First-principles data

Task: estimate the ωB97M-V//r2SCAN+rVV10 result for the reaction O-H* + Hf(NEtMe)4 → O-Hf(NEtMe)3* + HNEtMe (Hf(NEtMe)4 = tetrakis(ethylmethylamido)hafnium) at a full inhibitor layer of butylphosphonic acid (bound by BuPO3H2 + OH* → PC4H10O3* + H2O; 3.4 per nm²), less one molecule per cell, on amorphous SiO2 with 4.1 OH per nm² (1.45 nm² cell) (remark: not checked against measurements; an unconfirmed saddle; one patch of a glass that a learned potential made; the slab has a lower form).
Answer: ETS relative to the separated reactants -1.17 eV and activation energy from the adsorbed state 0.70 eV